Simulation summary

Crystal & Space group & System & Method & Remark & Result & expt. \\
\hline
reidite (ZrSiO4) & I41/a & - & GAM & - & calculated widest band gap in the vicinity of the Fermi level 4.211 eV; calculated highest occupied to lowest unoccupied eigenvalue gap 4.211 eV & ZrSiO4 (phase not stated): band gap = 6.5 eV (approximate) \\
C40 CrSi2 & - & S_Si, substituted fraction x = 1/18 & HSE06 & - & calculated widest band gap in the vicinity of the Fermi level 0.649 eV & undoped CrSi2 (C40, P6222): band gap = 0.35 eV (single crystal) \\
MoWS2Te2 & #6 & - & rVV10 & - & calculated widest band gap in the vicinity of the Fermi level 0.462 eV; calculated highest occupied to lowest unoccupied eigenvalue gap 0.462 eV & - \\
Co2CaP2 & #154 & As_P, 5.56% As-doped & evGW@r2SCAN & - & calculated widest band gap in the vicinity of the Fermi level 0.750 eV; calculated highest occupied to lowest unoccupied eigenvalue gap 0.750 eV & - \\
FeNa2GeS4 & #82 & neutral V_Ge, 32 atoms/cell & HSE06 & - & calculated widest band gap in the vicinity of the Fermi level 1.723 eV; calculated highest occupied to lowest unoccupied eigenvalue gap 1.723 eV; M_tot per cell 20 Bohr magnetons; maximum spin magnetic moment on a single atom 3.808 Bohr magnetons & - \\
GaRuF6 & #148 & - & B3LYP & doubtful & calculated widest band gap in the vicinity of the Fermi level 2.865 eV & - \\
Sn5GeSi4 & #8 & neutral Ge_i, 30 atoms/cell & HSE06 & - & calculated widest band gap in the vicinity of the Fermi level 0.445 eV; calculated highest occupied to lowest unoccupied eigenvalue gap 0.000 eV & - \\
LuSeO3F & #11 & H_O (3-fold site), substituted fraction x = 1/12 & HISS & - & calculated widest band gap in the vicinity of the Fermi level 2.760 eV; calculated highest occupied to lowest unoccupied eigenvalue gap 2.760 eV; M_tot per cell 1 Bohr magnetons & - \\
PbLaCsF6 & #143 & - & DSH & - & calculated widest band gap in the vicinity of the Fermi level 8.686 eV; calculated highest occupied to lowest unoccupied eigenvalue gap 8.686 eV & - \\
ScLaGeO5 & #15 & Zr_La, substituted fraction x = 1/4 & r2SCAN+D3(BJ) & - & calculated widest band gap in the vicinity of the Fermi level 3.636 eV; calculated highest occupied to lowest unoccupied eigenvalue gap 0.768 eV & - \\
Sn2Ge3STe4 & #8 & - & HSE06 & - & calculated widest band gap in the vicinity of the Fermi level 0.791 eV; calculated highest occupied to lowest unoccupied eigenvalue gap 0.791 eV & - \\
SiBi4Te7 & #164 & - & r²SCAN & - & calculated widest band gap in the vicinity of the Fermi level 0.777 eV; calculated highest occupied to lowest unoccupied eigenvalue gap 0.777 eV & - \\